{"formula": "NaFeHfO4 (sodium iron hafnium oxide)", "sg": "Pmc21", "xc": "r²SCAN", "calculated band gap on the k-point mesh, which may exceed the true gap (0 if below 0.1 eV) [eV]": 1.25}
{"formula": "TlGeI3", "sg": "R3m", "case": "uniaxial [0001] strain of +1.6%, laterally clamped", "xc": "LDA", "orientationally averaged effective hole mass (harmonic average) [m_0]": 0.286}
{"formula": "In3Ga3AlSb7 (indium gallium aluminum antimonide)", "sg": "R3m", "case": "-3% uniaxial deformation along [0001]", "xc": "AM05", "remark": "doubtful: the gap is so narrow that the bands may be crossed or inverted", "calculated direct gap E_g,dir [eV]": 0.064}
{"formula": "B2 MoW", "case": "initialized in the P4/mmm phase", "xc": "revPBE", "enthalpy of formation [eV atom⁻¹]": 0.0}
{"formula": "Li2In3Sn2Pb intermetallic", "sg": "Pmmm", "case": "ε_biax = -0.75% in the (001) plane", "xc": "PET-MAD-S 1.6 (machine-learned potential)", "average volume per atom [Å³ per atom]": 24}
{"formula": "PbSnSi2O8", "sg": "Imm2", "case": "constrained to the SnGeSi2O8 lattice", "xc": "WC", "calculated direct gap E_g,dir [eV]": 2.372}
{"formula": "Ba2ZrNbO6 (barium zirconium niobium oxide)", "sg": "P4/mmm", "xc": "GGA-PBE", "density of electronic states g(E) within roughly 0.2 eV on either side of the Fermi level [states/eV per atom]": 0.214}
{"formula": "NaPtInPb intermetallic", "sg": "F-43m", "xc": "PET-OMat-S (machine-learned potential)", "polycrystalline longitudinal sound velocity [km/s]": 2.758, "v_t (polycrystal) [km/s]": 1.113, "Debye temperature Θ_D from the average sound velocity [K]": 135.2}
{"formula": "Al3As2Sb", "sg": "Cm", "xc": "GGA-PBE", "orientationally averaged effective hole mass (harmonic average) [m_0]": 0.210}
{"formula": "B2PN", "sg": "P-4m2", "xc": "HSE06", "calculated VBM–CBM gap [eV]": 1.5}
{"formula": "Ba2SrZr3O9 (barium strontium zirconium oxide)", "sg": "P4/mmm", "case": "constrained to the Ba2SrTi3O9 lattice", "xc": "r²SCAN", "calculated direct gap E_g,dir [eV]": 4.046}
{"formula": "spinel In2MgO4", "sg": "Fd-3m", "xc": "GGA-PBEsol", "average volume per atom [Å³ per atom]": 13}
{"formula": "Co2P", "sg": "Pnma", "measured": "a = 5.67 Å (oP12, on the paper's own axes), density = 7.55 g/cm³ (theoretical density)", "xc": "GGA-PBEsol", "unit-cell edge length a [Å]": 5.411, "unit-cell parameter b [Å]": 3.469, "lattice parameter c [Å]": 6.532, "density [g/cc]": 8.064, "average nearest-neighbor distance [Å]": 2.164, "shortest P–X distance (X in the first shell) [Å]": 2.127}
{"formula": "GeSi7", "sg": "Pm", "case": "+1.5% shear, axes [010] and [100]", "xc": "Tersoff (force field)", "lowest zone-centre optic mode frequency (negative when imaginary) [cm^-1]": 136.5}
{"formula": "Sc2Se3 (scandium selenide)", "sg": "Pnma", "case": "ε_biax = +2% in the (100) plane", "xc": "r²SCAN", "m_e* [m_0]": 0.66}
{"formula": "Ba2H6CoO6", "sg": "P21/c", "case": "ε_biax = +3.6% in the (010) plane", "xc": "HSE06", "highest spin magnetic moment among all atomic sites [Bohr magnetons]": 2.608}